An O atom (bonded to 4 Zn; 3.54 Å from the defect) at an O vacancy holding one H (charge -1; as H on metal; the missing O was bonded to 2 In and 2 Zn; nearest metals Zn at 1.9 Å, Zn at 2.0 Å, In at 2.2 Å, In at 2.4 Å and Zn at 3.3 Å) in amorphous In-Zn oxide (In:Zn = 1:2) was studied in HSE06 on r²SCAN geometries (remark: such values missed their lab check; a learned potential made the glass; it may ionize in a larger cell; metals trap two of the electrons, and in HSE06 such forms are almost never as stable as charge +1), where its C_Q(¹⁷O) equals 1.63 MHz.
An O atom (bonded to 3 In and 1 Zn; 2.98 Å from the defect) at interstitial H (charge +1; as a hydroxyl; nearest metals Zn at 2.4 Å, Zn at 2.5 Å, In at 2.8 Å, Ga at 3.0 Å and In at 3.1 Å) in amorphous In-Ga-Zn-O (In:Ga:Zn = 2:1:2) was studied in LAK on r²SCAN geometries (remark: such values missed their lab check; a learned potential made the glass), where its C_Q(¹⁷O) equals -3.04 MHz.
Within HSE06 on r²SCAN geometries, an O atom (bonded to 1 In and 2 Ga; 2.50 Å from the defect) at an O vacancy holding one H (charge -1; as H on metal; the missing O was bonded to 1 In and 3 Ga; nearest metals Ga at 1.5 Å, Ga at 2.1 Å, Ga at 2.1 Å, In at 2.3 Å and In at 3.5 Å) in amorphous In-Ga oxide (In:Ga = 1:5) (remark: such values missed their lab check; a learned potential made the glass; metals trap two of the electrons, and in HSE06 such forms are almost never as stable as charge +1) is found to have a C_Q(¹⁷O) of 3.51 MHz.
An O atom (bonded to 1 In, 2 Ga and 1 Zn at 1.90 to 2.36 Å) in low-density a-InGaZnO<sub>4</sub> model with ρ = 5.53 g·cm⁻³ (quenched, defect-free, sample ID 8) was studied in r²SCAN with semicore states (remark: such values missed their lab check; a learned potential made the glass), where its C_Q(¹⁷O) equals -2.40 MHz.
Within r2SCAN meta-GGA, an O atom (bonded to 4 In; 3.29 Å from the defect) at an O vacancy holding one H (charge +1; as H on metal; the missing O was bonded to 3 In; nearest metals In at 2.1 Å, In at 2.3 Å, In at 3.1 Å, In at 3.7 Å and In at 3.9 Å) in am-In<sub>2</sub>O<sub>3</sub> (remark: such values missed their lab check; a learned potential made the glass; includes a lasting rearrangement of the glass) is found to have a C_Q(¹⁷O) of -2.45 MHz and an EFG tensor asymmetry of 0.44.
An O atom (bonded to 1 Ga and 3 Zn; to 1 Ga and 2 Zn without the defect; 2.95 Å from the defect) at an O vacancy (charge +2; the missing O was bonded to 2 Ga and 2 Zn; nearest metals Ga at 2.1 Å, Zn at 2.4 Å, Zn at 2.8 Å, Ga at 3.0 Å and Zn at 3.4 Å) in amorphous Ga-Zn oxide (Ga:Zn = 1:2) was studied in HSE06 on r²SCAN geometries (remark: such values missed their lab check; a learned potential made the glass; includes a lasting rearrangement of the glass), where its C_Q(¹⁷O) equals -3.25 MHz.
Within r2SCAN meta-GGA, an O atom (bonded to 1 In, 1 Ga and 1 Zn; 3.35 Å from the defect) at interstitial H (charge +1; as a hydroxyl; nearest metals Ga at 2.4 Å, Ga at 2.4 Å, Ga at 2.7 Å, Ga at 2.8 Å and Ga at 3.2 Å) in amorphous In-Ga-Zn oxide (In:Ga:Zn = 1:2:1) (remark: such values missed their lab check; a learned potential made the glass; includes a lasting rearrangement of the glass) is found to have a C_Q(¹⁷O) of 5.75 MHz and an EFG tensor asymmetry of 0.30.
An O atom (bonded to 2 In and 2 Zn; to 2 In and 3 Zn without the defect; 2.82 Å from the defect) at an O vacancy (charge +2; the missing O was bonded to 2 In and 2 Zn; nearest metals Zn at 1.9 Å, In at 2.2 Å, In at 2.3 Å, Zn at 2.6 Å and Ga at 3.2 Å) in amorphous In-Ga-Zn-O (In:Ga:Zn = 5:1:6) was studied in r2SCAN meta-GGA (remark: such values missed their lab check; a learned potential made the glass), where its C_Q(¹⁷O) equals 1.83 MHz and its EFG tensor asymmetry equals 0.59.
An O atom (bonded to 3 Ga at 1.82 to 1.98 Å) in am-Ga<sub>2</sub>O<sub>3</sub> (quenched, defect-free, sample ID 3) was studied in LAK on r²SCAN geometries (remark: such values missed their lab check; a learned potential made the glass), where its C_Q(¹⁷O) equals 4.81 MHz.
An O atom (bonded to 1 In, 1 Ga and 2 Zn; 3.65 Å from the defect) at interstitial H (charge +1; as a hydroxyl; nearest metals In at 2.6 Å, In at 2.7 Å, In at 2.7 Å, Zn at 2.9 Å and Ga at 3.0 Å) in amorphous In-Ga-Zn-O (In:Ga:Zn = 3:1:2) was studied in LAK on r²SCAN geometries (remark: such values missed their lab check; a learned potential made the glass; the structure isn't a minimum in HSE06), where its C_Q(¹⁷O) equals 3.38 MHz.
Within r2SCAN meta-GGA, an O atom (bonded to 2 In and 1 Ga; 2.79 Å from the defect) at interstitial H (charge -1; as H on metal; nearest metals Ga at 1.8 Å, In at 2.0 Å, Zn at 2.5 Å, In at 3.1 Å and Ga at 3.2 Å) in amorphous In-Ga-Zn-O (In:Ga:Zn = 2:1:1) (remark: such values missed their lab check; a learned potential made the glass; usually not the lowest form at this charge) is found to have a C_Q(¹⁷O) of 5.17 MHz and an EFG tensor asymmetry of 0.38.
An O atom (bonded to 2 In and 1 Ga; 3.47 Å from the defect) at interstitial H (charge -1; as H on metal; nearest metals Ga at 1.5 Å, In at 1.9 Å, In at 3.1 Å, Ga at 3.2 Å and Ga at 3.2 Å) in In-Ga-O in the amorphous phase (In:Ga at. ratio 1:1) was studied in LAK on r²SCAN geometries (remark: such values missed their lab check; a learned potential made the glass; usually not the lowest form at this charge), where its C_Q(¹⁷O) equals -4.40 MHz.